rhombohedral Zn5S2SeTe2 (space group #160), under uniaxial strain of +1.5% in the [1-100] direction, other dimensions fixed; r2SCAN; min. optical phonon freq. at Γ (imag. as negative): 35.07 cm-1
trigonal CsYHgBr6 (space group #149); r2SCAN; min. optical phonon freq. at Γ (imag. as negative): 25.31 cm-1; average high-frequency dielectric constant: 3.033; isotropically averaged refractive index n(λ → ∞): 1.742; optical anisotropy Δn (ne − no): -0.167